Simulation summary

r2SCAN meta-GGA predicts that Ta2Ru3IrAl2 [No. 99] has a DOS within ~0.4 eV of E_F of 0.510 states/eV per atom. TASK predicts that the (110) β-RbCuC2 surface (12.6 Å thick film) has an E_vac − E_CBM of 1.57 eV.